[PBEsol, at 300 K with vibrations] Au1 Li6 Zn1 (Pm3̄, #200): atomic volume at room temperature with phonon contributions (PBEsol) = 16.31 Å^3/atom
[PBEsol, at 300 K with vibrations] Au3 Ba2 Ge5 (Ibam, #72): atomic volume at room temperature with phonon contributions (PBEsol) = 22.41 Å^3/atom